compound, space group, case, functional, remark, result
Ca4ZrN4, "P-1, no. 2", -, r2SCAN, -, formation energy -1.32 eV per atom
TiRh4In3, "I4/mmm, no. 139", -, r2SCAN, -, net magnetic moment 0.00 μB per atom
Bi8Cd16Sb7AsO48, "R3, no. 146", -, r2SCANh, with spin-orbit coupling, energy above competing phases 53 meV/atom
B3 MgTe (110) surface, -, against: CdTe, band alignment in G0W0 (on r2SCAN's bands), -, ionisation energy by G0W0 7.28 eV; electron affinity by G0W0 3.16 eV; barrier for electrons from CdTe by G0W0 at the most stable face 1.33 eV; barrier for holes from CdTe by G0W0 at the most stable face 0.98 eV; limiting barrier from CdTe by G0W0 0.98 eV
Sr4As2O, "I4/mmm, no. 139", -, r2SCAN, -, density 4.46 g/cm³; energy above competing phases -41 meV/atom; cohesive energy 4.10 eV/atom
SiC6P2H18Cl4 (011) surface, "P21/c, no. 14", -, r2SCAN+rVV10, -, surface energy 0.13 J/m²
Zr5Si4, P41212, dilute Os solute, r2SCAN, -, heat of solution of Os 0.30 eV; heat of solution of Os at saturation 1.06 eV; change of volume by one atom of Os -14.4 Å³
Tb4Sb3Te, Pm-3m, -, r2SCAN+rVV10, -, volume 29.4 Å³ per atom
Cu2MgSnTe4, I-4, -, "derived from HSE06, and from the study of doping limits (r2SCAN, against HSE06's band edges)", -, span between the two doping limits 0.36 eV
RbMo3S3 (10-10) surface, "P63/m, no. 176", -, PBEsol, -, work function 2.89 eV
Ba8NiNb7O28, "Cm, no. 8", -, r2SCAN, -, formation energy -2.85 eV per atom
NiGa2 (111) surface, "Fm-3m, no. 225", spin-unpolarized, r2SCAN, -, work function 4.33 eV
LaPdO3, Pnma, -, r2SCAN, -, formation energy -2.15 eV per atom
BaSn3O4 (10-12) surface, "P-62c, no. 190", -, the study of adsorption in HSE06+D4 (starting from r2SCAN+rVV10's structures), -, adsorption energy of H by HSE06+D4 -0.12 eV
Sr7MgW16O48, "C2/m, no. 12", -, r2SCAN+U, -, density 7.25 g/cm³; energy above competing phases 89 meV/atom
MgHgSi2As4, I-4, interstitial S, "the study of a defect (r2SCAN, against HSE06's band edges)", -, "defect's formation energy in mid-gap, under the growth that favours it 2.84 eV; interstitial's formation energy in mid-gap, from its element 0.83 eV"
K5La4Si4O16F, "I-4, no. 82", -, "r2SCAN+U ΔSCF, scaled to measurement", -, estimated energy of Ce³⁺'s lowest 4f-5d absorption 3.99 eV
WMo7Br16Cl8, Cm, -, r2SCAN+U+rVV10, -, formation energy -0.97 eV per atom
PdAu, "R-3m, no. 166", -, r2SCAN+rVV10, -, net magnetic moment 0.00 μB per atom
CsHgTe, "C2/m, no. 12", -, HSE06, -, computed least direct gap 2.08 eV; computed band gap with spin-orbit coupling 1.85 eV
LaPd2Zn, "Pnma, no. 62", -, r2SCAN, -, shear modulus 25 GPa; Young's modulus 70 GPa
CrB-type YSi, -, Cd_i, r2SCAN, -, binding energy of one added Cd atom -3.83 eV; volume that one added Cd atom takes up 26.0 Å³; change of the cell's net moment with one Cd atom added 0.00 μB
SrCuN, Pnma, -, r2SCAN, -, bulk modulus 74 GPa
LiTaN2, "R-3m, no. 166", -, r2SCAN, -, net magnetic moment 0.00 μB per atom